Simulation summary

DD-RSH-CAM predicts that Y at the B position (Y_B) in Al7BN8 (space group Cm, monoclinic) (alloy with ordered site occupancies) (remark: this charge state isn't settled) has a shortest Y–N bond length, q = +1 of 2.17 Å, an Y displacement from the ideal lattice site, charge state +1 of 0.16 Å, a shortest Y–N bond length, q = 0 of 2.19 Å, an Y displacement from the ideal lattice site, charge state 0 of 0.18 Å, a shortest Y–N bond length, q = -2 of 2.18 Å and an Y displacement from the ideal lattice site, charge state -2 of 0.17 Å.